When LaCuGa3 (space group Fmm2) is calculated with optB88-vdW, the electronic density of states near the Fermi level (within about 0.4 eV) is 0.331 states/eV per atom.
We ran HSE06 on Ta8CoSi3 (space group P422) and found that its electronic density of states near the Fermi level (within about 0.4 eV) is 0.453 states/eV per atom.
When TiN (space group Cmcm) (fixed MoN cell) is calculated with HSE06, the electronic density of states near the Fermi level (within about 0.4 eV) is 0.442 states/eV per atom.
We ran optB88-vdW on Al6WMoTi4 (space group C2/m) and found that its electronic density of states near the Fermi level (within about 0.4 eV) is 0.626 states/eV per atom.
We ran PBEsol on PdPtNi2V2 (space group Pmm2) and found that its electronic density of states near the Fermi level (within about 0.4 eV) is 0.836 states/eV per atom, its Hill-averaged shear modulus G_H is 100.5 GPa, its Young's modulus E in the Hill approximation is 265.0 GPa, its highest Gamma-point phonon wavenumber of the calculated cell is 274.0 cm^-1, its formation energy referenced to the Pmm2 phases of V2Pt3Pd and V2Ni3Pd is -12.04 meV per atom and its Poisson's ratio (Hill) is 0.318.
When Mg2AgHg3 (space group R-3m) is calculated with HSE06, the electronic density of states near the Fermi level (within about 0.4 eV) is 0.272 states/eV per atom and the highest Gamma-point phonon wavenumber of the calculated cell is 198.3 cm^-1.
When Cu2ZnSnS4 (space group P-42m) is calculated with rev-vdW-DF2, the electronic density of states near the Fermi level (within about 0.4 eV) is 0.182 states/eV per atom.
We ran r²SCAN+SOC on In2NSb (space group P3m1) (remark: doubtful) and found that its electronic density of states near the Fermi level (within about 0.4 eV) is 0.352 states/eV per atom.
We ran PBEsol on rocksalt InAs (space group Fm-3m) and found that its electronic density of states near the Fermi level (within about 0.4 eV) is 0.509 states/eV per atom and its highest Gamma-point phonon wavenumber of the calculated cell is 173.6 cm^-1.
We ran PBEsol on Pb3SnIn4 (space group C222) and found that its electronic density of states near the Fermi level (within about 0.4 eV) is 0.490 states/eV per atom and its formation energy referenced to the I41/amd phases of InSn and InPb is 2.312 meV per atom.
We ran LDA on CoNiCu4 (space group P2/m) and found that its electronic density of states near the Fermi level (within about 0.4 eV) is 0.809 states/eV per atom, its spin polarization near E_F is -41.73 % and its highest spin magnetic moment among all atomic sites is 1.332 μ_B.
When Sc4LiMg (space group P-1) is calculated with r2SCAN (remark: doubtful: the cells may differ in a second way, such as a distortion that only some of them made, so their differences needn't come from the stated change), the electronic density of states near the Fermi level (within about 0.4 eV) is 1.154 states/eV per atom, the highest Gamma-point phonon wavenumber of the calculated cell is 358.8 cm^-1 and the formation energy referenced to the Cmcm phases of Sc2Mg and Sc2Li is -2.317 meV per atom.
When Ti3GaC2 (space group P63/mmc) is calculated with LDA, the electronic density of states near the Fermi level (within about 0.4 eV) is 0.308 states/eV per atom.
We ran HISS on Ce4Mn4SiGe3 (space group I4mm) (at 20 GPa) and found that its electronic density of states near the Fermi level (within about 0.4 eV) is 0.555 states/eV per atom.
When MoRh (space group Cmmm) is calculated with LDA (VWN), the electronic density of states near the Fermi level (within about 0.4 eV) is 0.653 states/eV per atom.
We ran HSE06+D3(BJ) on ReMo3Se8 (space group P-6m2) and found that its electronic density of states near the Fermi level (within about 0.4 eV) is 0.188 states/eV per atom, its Hill-averaged shear modulus G_H is 50.61 GPa, its Young's modulus E in the Hill approximation is 119.8 GPa, its c11 is 179.0 GPa, its c12 is 27.27 GPa and its c13 is 23.45 GPa.